{"formula": "monoclinic HfO2", "case": "silicon–sulfur defect pair (Si_Hf–S_O), charge -1, spin 1/2, on the O site with 4 Hf at a mean 2.20 Å, about C1 symmetry, nucleus: Hf with 6 O at 2.03 to 2.21 Å and 1 S at 2.50 Å, 4.33 Å from the atom with the most spin", "xc": "PBEsol on HSE06 geometries", "remark": "this charge is never the stable one; the isotropic part lacks core polarization", "isotropic hyperfine coupling constant of ¹⁷⁷Hf [MHz]": 37.4, "axial part (A∥ − A_iso)/2 of the ¹⁷⁷Hf hyperfine tensor [MHz]": 4.32}